DFT results

At the r2SCAN+D3(BJ) level, TiTeSe₄ (space group C2/m, No. 12) (on the lattice of ZrTeSe4) shows a mean distance to the closest neighbouring atom of 2.634 Å and an average distance from the Ti site to its 6 nearest neighbors of 2.613 Å.

According to HSE06 hybrid DFT, Al₂In₃P₂As₃ (space group Imm2, No. 44) (+4.5% shear strain between [100] and [001]) has a mean distance to the closest neighbouring atom of 2.500 Å, a shortest P nearest-neighbour distance of 2.397 Å and a longest P–X distance (X = first-shell neighbor) of 2.568 Å.

According to r2SCAN meta-GGA, B₃N₂As (space group I-4m2, No. 119) (+2.25% uniaxial strain along [110], other dimensions held) has a mean distance to the closest neighbouring atom of 1.720 Å, a shortest N nearest-neighbour distance of 1.670 Å and a longest N–X distance (X = first-shell neighbor) of 1.675 Å.

According to r2SCAN meta-GGA, InRu₂Ta (space group Fm-3m, No. 225) (on the lattice of TaRu2Al) has a mean distance to the closest neighbouring atom of 2.664 Å and an average distance from the In site to its 8 nearest neighbors of 2.664 Å.

According to r2SCAN meta-GGA, Hg₄ZnSSeTe₃ (space group Cm, No. 8) (on the lattice of CdHg4SSeTe3) has a mean distance to the closest neighbouring atom of 2.677 Å and an average distance from the Zn site to its 4 nearest neighbors of 2.573 Å.

According to r2SCAN meta-GGA, TaNaLi₂S₄ (space group P-42m, No. 111) (+4.5% biaxial strain in the (001) plane, other dimensions held) has a mean distance to the closest neighbouring atom of 2.433 Å, a shortest Li nearest-neighbour distance of 2.603 Å and a longest Li–X distance (X = first-shell neighbor) of 2.603 Å.

According to HSE06 hybrid DFT, Cu₂BeMgF₈ (space group P-1, No. 2) (remark: doubtful: two programs disagree under PBEsol) has a mean distance to the closest neighbouring atom of 1.811 Å, a b of 5.256 Å and a lattice constant c of 5.600 Å.

At the r2SCAN+rVV10 level, GeZr₂S₃Se₃ (space group P3m1, No. 156) (+1.5% biaxial strain in the (10-10) plane, other dimensions held) shows a mean distance to the closest neighbouring atom of 2.564 Å, a shortest Se nearest-neighbour distance of 2.564 Å and a longest Se–X distance (X = first-shell neighbor) of 2.691 Å.

At the r2SCAN meta-GGA level, In₄Ag₂Y (space group P4/mmm, No. 123) (on the lattice of ScAg2In4) shows a mean distance to the closest neighbouring atom of 2.879 Å and an average distance from the Y site to its 14 nearest neighbors of 3.200 Å.

According to r2SCAN meta-GGA, kesterite-type SnZnCu₂Se₄ (+4.5% shear strain between [110] and [001]) has a mean distance to the closest neighbouring atom of 2.435 Å, a shortest Cu nearest-neighbour distance of 2.405 Å and a longest Cu–X distance (X = first-shell neighbor) of 2.423 Å.

According to HSE06+D3, Bi2OS2 (space group P4/nmm) (+3% biaxial strain in the (001) plane, other dimensions held) has a mean distance to the closest neighbouring atom of 2.516 Å, a shortest O nearest-neighbour distance of 2.358 Å and a longest O–X distance (X = first-shell neighbor) of 2.358 Å.

According to r2SCAN meta-GGA, NiPdGe (space group P4/nmm, No. 129) (+1.5% uniaxial strain along [110], other dimensions held) has a mean distance to the closest neighbouring atom of 2.399 Å, a shortest Ni nearest-neighbour distance of 2.365 Å and a longest Ni–X distance (X = first-shell neighbor) of 2.591 Å.

At the r2SCAN+D3(BJ) level, InSb (space group P4/nmm, No. 129) (on the lattice of InBi) shows a mean distance to the closest neighbouring atom of 2.987 Å and an average distance from the Sb site to its 4 nearest neighbors of 2.987 Å.

At the r2SCAN meta-GGA level, Ni₄ZrHfB₄ (space group Cmmm, No. 65) (+1.2% shear strain between [001] and [010]) shows a mean distance to the closest neighbouring atom of 2.076 Å, a shortest B nearest-neighbour distance of 1.768 Å and a longest B–X distance (X = first-shell neighbor) of 1.779 Å.

At the r2SCAN meta-GGA level, LaRu2Si2B (space group P4/mmm) (on the lattice of LaRu2Al2B) shows a mean distance to the closest neighbouring atom of 2.389 Å and an average distance from the Si site to its 6 nearest neighbors of 2.671 Å.

At the HSE06 hybrid DFT level, Rb₄HClBr₂ (space group P2/m, No. 10) (on the lattice of K4HClBr2) shows a mean distance to the closest neighbouring atom of 3.111 Å and an average distance from the Rb site to its 6 nearest neighbors of 3.202 Å.

At the r2SCAN meta-GGA level, PbLaRbF₆ (space group P3, No. 143) (on the lattice of CsLaPbF6) shows a mean distance to the closest neighbouring atom of 2.487 Å and an average distance from the Rb site to its 9 nearest neighbors of 2.960 Å.

At the DFT (PBEsol) level, Y₂SbSe (space group R-3m, No. 166) (on the lattice of Sc2SbSe) shows a mean distance to the closest neighbouring atom of 2.770 Å and an average distance from the Y site to its 6 nearest neighbors of 2.801 Å.

According to DFT (PBEsol), Zn₂Mg₃S₃Se₂ (space group R3m, No. 160) (-2.25% uniaxial strain along [1-100], other dimensions held) has a mean distance to the closest neighbouring atom of 2.376 Å, a shortest Mg nearest-neighbour distance of 2.414 Å and a longest Mg–X distance (X = first-shell neighbor) of 2.563 Å.

At the r2SCAN meta-GGA level, La2PtGe3 (space group Imm2) (on the lattice of La2PtSi3) shows a mean distance to the closest neighbouring atom of 2.663 Å and an average distance from the Ge site to its 3 nearest neighbors of 2.433 Å.

At the r2SCAN meta-GGA level, Al₂GaN₃ (space group P6₃mc, No. 186) (+1% biaxial strain in the (0001) plane, other dimensions held) shows a mean distance to the closest neighbouring atom of 1.910 Å, a shortest Al nearest-neighbour distance of 1.901 Å and a longest Al–X distance (X = first-shell neighbor) of 1.915 Å.

At the r2SCAN meta-GGA level, GeSi5 (space group Imm2) (-2.25% uniaxial strain along [010], other dimensions held) shows a mean distance to the closest neighbouring atom of 2.336 Å, a shortest Ge nearest-neighbour distance of 2.377 Å and a longest Ge–X distance (X = first-shell neighbor) of 2.382 Å.

According to r2SCAN meta-GGA, In₂SbGaAlAs₅ (space group Cm, No. 8) (+4.5% uniaxial strain along [001], other dimensions held) has a mean distance to the closest neighbouring atom of 2.550 Å, a shortest Al nearest-neighbour distance of 2.467 Å and a longest Al–X distance (X = first-shell neighbor) of 2.548 Å.

According to r2SCAN meta-GGA, Al4NP2Bi (space group P-4m2) (on the lattice of Al4NP2Sb) has a mean distance to the closest neighbouring atom of 2.263 Å and an average distance from the Bi site to its 4 nearest neighbors of 2.614 Å.